| Compound | Space group | Case | Functional | Remark | Result |
|---|---|---|---|---|---|
| rhombohedral Al4Co2Pt | R3m | R3m chemical order, 50% hetero-pairs | BEEF-vdW | - | density of states within about 0.4 eV of the Fermi energy 0.462 states/eV per atom |
| CsGaTe2 | Ama2 | - | hybrid DFT (HSE06) | - | a-axis length 6.850 Å; cell parameter along the b axis 14.06 Å; c 8.029 Å; calculated density 3.932 g/cc; average nearest-neighbor distance ⟨dNN⟩ 2.947 Å; shortest Ga nearest-neighbour distance 2.624 Å |
| hexagonal Bi2CoHf3Zr3 | P-62m | (0001) biaxial strain, ε = +0.5% | MGGAC | - | density of states within about 0.2 eV of the Fermi energy 0.621 states/eV per atom |
| In4SnSb2Se | Ama2 | - | DFT (r2SCAN) | - | E_f -0.25 eV/atom |
| MnAu4CuGa2 | P4/mmm | on the lattice of MnRh4CuGa2 | SCAN | - | density of states within about 0.2 eV of the Fermi energy 0.293 states/eV per atom; spin polarisation near the Fermi level -18.75 %; largest atomic spin magnetic moment 3.758 μB |
| Ni7AuAl4 | Pm | - | EAM (force field) | - | mean atomic volume 13.5 Å^3/atom |
| rhombohedral Co3GaMn2S8 | R-3m | - | hybrid DFT (HSE06) | not the ground state | mean atomic volume 17.0 Å^3/atom |
| tetragonal AuCd2InS4 | I-42m | - | revM06 | - | theoretical Eg 2.54 eV |
| orthorhombic AlC2Hf7N2 | Pmm2 | pressure: 16 GPa | BEEF-vdW | - | density of states within about 0.4 eV of the Fermi energy 0.474 states/eV per atom |
| Ni2CuAuSe8 | C2/m | - | DFT (r2SCAN) | - | E_f -0.19 eV/atom |
| monoclinic Al2BaCaO5 | Cm | - | hybrid DFT (HSE06) | - | theoretical minimum direct energy gap 4.487 eV; median energy of optical transitions 11.24 eV |
| orthorhombic Al2GaN3 | Imm2 | - | MS2 | - | mean atomic volume 10.6 Å^3/atom |
| Hf3NbN4 | Pmmm | - | DFT (r2SCAN) | - | theoretical Eg 0.00 eV |
| trigonal In4SnTe7 | P-3m1 | in the SnSb4Te7 lattice | rev-vdW-DF2 | - | density of states within about 0.4 eV of the Fermi energy 0.403 states/eV per atom |
| GaAlNSb | Cm | Cm order with 58% unlike pairs | DFT (r2SCAN) | - | calculated density 5.280 g/cc; average nearest-neighbor distance ⟨dNN⟩ 2.122 Å; a-axis length 12.13 Å; cell parameter along the b axis 7.333 Å; c 8.926 Å; interaxial angle β in the conventional cell 132.5 degrees |
| trigonal BaPb2 | P-3m1 | - | PBEsol+D3(BJ) | - | mean atomic volume 34.5 Å^3/atom |
| hexagonal B3ReU | P6_3/mmc | - | DFT (r2SCAN) | - | lowest zone-centre optic mode frequency (negative when imaginary) 120.0 1/cm |
| orthorhombic B4O7Zn | Cmcm | - | DFT (r2SCAN) | - | theoretical minimum direct energy gap 6.537 eV |
| D022 Al3Nb | - | (110) biaxial strain, ε = +2% | revTPSS | - | density of states within about 0.2 eV of the Fermi energy 0.168 states/eV per atom; ⟨vF⟩ 2.856 10⁵ m/s; E(ε) − E(0) 12.73 meV per atom; avg. in-plane stress (+ = tension) 6.318 GPa |
| Np | P4/nmm | +3% biaxial strain in the (001) plane | DFT (r2SCAN) | - | perpendicular strain ε⊥ along the (001) normal -2.996 % |
| monoclinic C5HfSi3Ta | Cm | - | DFT (LDA) | - | density of states within about 0.2 eV of the Fermi energy 0.206 states/eV per atom |
| hexagonal GeSb2Zr6 | P-62c | - | r2SCAN-L | doubtful: it includes the strain energy of another functional's geometry | E_f -0.64 eV/atom |
| Ir3Mg4 | R-3m | - | PET-OMat-S (machine-learned potential) | doubtful: it relaxed to a cell whose proportions differ from the given one's by over 8% | elastic stiffness constant C11 163.4 GPa; elastic stiffness constant C12 109.5 GPa; elastic stiffness constant C13 64.51 GPa; elastic stiffness constant C33 154.0 GPa; elastic stiffness constant C44 14.22 GPa |
| trigonal CdLi2STe | P3m1 | (0001) biaxial strain, ε = +1.5% | PET-OMat-S (machine-learned potential) | - | mean atomic volume 23.2 Å^3/atom |